Calculated properties

At the PBE level, cubic Gd$_{4}$Ir$_{3}$ intermetallic in I$\bar{4}$3d shows an average volume per atom of 23 A^3/atom.